DFT results

Within LDA against the same mixture, orthorhombic VCr2C2 in Cmcm, orthorhombic (compare: mixture) is found to have an energy above the competing phase assemblage in the local-density approximation of 81 meV per atom.